SevenNet-0 (machine-learned potential) run on CdZn₂In₂O₆ (R3m) finished: lowest zone-centre optic mode frequency (negative when imaginary) = 41.96 cm^-1